Computed values

According to r²SCAN, hexagonal Zr6AlSb2 in P-62m has a mean atomic volume of 22 Å³ per atom.

At the r2SCAN+rVV10 level, orthorhombic FrNa5P2 in Immm shows a mean atomic volume of 31 Å³ per atom.

At the r²SCAN level, Pd5SnSi in P4/mmm shows a mean atomic volume of 16 Å³ per atom.

According to r2SCAN+rVV10, monoclinic K2HgReCl8 in P2/m has a mean atomic volume of 29 Å³ per atom.

According to r²SCAN, tetragonal Mg4Pd5In in P4/mmm has a mean atomic volume of 16 Å³ per atom.

According to r²SCAN, tetragonal MoNi2Pd in P4/mmm has a mean atomic volume of 13 Å³ per atom.

At the r²SCAN level, hexagonal MgTi4InC2 in P-6m2 shows a mean atomic volume of 15 Å³ per atom.

According to r²SCAN, orthorhombic Zr6Rh5Pd in Immm has a mean atomic volume of 18 Å³ per atom.

At the r2SCAN+rVV10 level, monoclinic AgCrO4 in C2/m shows a mean atomic volume of 14 Å³ per atom.

According to r2SCAN+U, tetragonal GaHfMoO6 in P42nm has a mean atomic volume of 11 Å³ per atom.

At the r2SCAN+rVV10 level, tetragonal La4ZnSe3 in I4/mmm shows a mean atomic volume of 29 Å³ per atom.

At the r2SCAN+rVV10 level, tetragonal RbKEu2Bi2 in P4mm shows a mean atomic volume of 44 Å³ per atom.

At the r²SCAN level, monoclinic Mo2P in P21/m shows a mean atomic volume of 15 Å³ per atom.

According to r²SCAN, cubic Hf2IrCu in Fm-3m has a mean atomic volume of 17 Å³ per atom.

According to r²SCAN, orthorhombic DyCoGe in Pnma has a mean atomic volume of 18 Å³ per atom.

At the r2SCAN+rVV10 level, triclinic C16H14O4 in P-1 shows a mean atomic volume of 8 Å³ per atom.